Computed values

compound; symmetry; system; theory; remark; result
rock-salt lutetium monosulfide; Fm-3m, no. 225; -; DFT-r2SCAN; -; bulk modulus 111 GPa
CaPd4In2; -; (100) surface slab, about 8 Å thick (on the ordered crystal's own axes), with Pb for the outermost In; HISS; doubtful; density of states within about 0.2 eV of the Fermi level 0.413 states/eV per atom